Simulation summary

Formula, Functional, Remark, 0 K thermochemical limit for the reaction [eV]
the gas-phase dissociative electron attachment e⁻ + Zr(NMe2)(OH) → Zr(OH) + NMe2⁻, ωB97M-V//ωB97X-D3(BJ), not checked against measurements; a ground state's spin is unsure; spin-contaminated, 3.20
gas-phase reaction e + IrF(CO)3 → Ir(CO)3 + F⁺ + 2e, B2GP-PLYP-D3(BJ)//ωB97X-D3(BJ), not checked against measurements, 22.01
ion-pair production in the gas phase (e + HOBr → OH⁺ + Br⁻ + e), B2GP-PLYP-D3(BJ)//ωB97X-D3(BJ), not checked against measurements, 11.67
gas-phase dissociative electron attachment e⁻ + AsCl2(SMe) → AsCl2 + SMe⁻, r²SCAN-D4//ωB97X-D3(BJ), not checked against measurements, 0.72
gas-phase electron-impact dissociative ionization e + TiCl4(NH3) → TiCl3(NH3)⁺ + Cl + 2e, B2GP-PLYP-D3(BJ)//ωB97X-D3(BJ), not checked against measurements, 10.56
gas-phase dissociative electron attachment e⁻ + OsCp → Os⁻ + Cp, ωB97M-V//ωB97X-D3(BJ), not checked against measurements; a structure keeps a stray imaginary mode, 2.30
gas-phase ion-pair process e⁻ + Co(OAc)2 → Co(OAc)⁺ + OAc⁻ + e⁻, B2GP-PLYP-D3(BJ)//ωB97X-D3(BJ), not checked against measurements, 8.96
dissociative electron attachment to gas-phase Ru(NH2) giving NH2⁻ and Ru, PBE0-D3(BJ)//ωB97X-D3(BJ), not checked against measurements; an atom's spin-orbit lowering may be too small, 2.08
gas-phase dissociative electron attachment e⁻ + SnMe2Et → SnMeEt⁻ + CH3, ωB97M-V//ωB97X-D3(BJ), not checked against measurements, 0.93
gas-phase reaction e + GeCl(OH)3 → Ge(OH)3 + Cl⁺ + 2e, CCSD(T)//ωB97X-D3(BJ), not checked against measurements, 17.08
gas-phase dissociative ionization e⁻ + SnCl2(OMe) → SnCl2 + OCH3⁺ (rearranged) + 2 e⁻, PBE0-D3(BJ)//ωB97X-D3(BJ), not checked against measurements, 8.59
the gas-phase dissociative ionization e⁻ + GeMe2(iPr) → GeMe2⁺ + iPr + 2 e⁻, ωB97M-V//ωB97X-D3(BJ), not checked against measurements, 9.54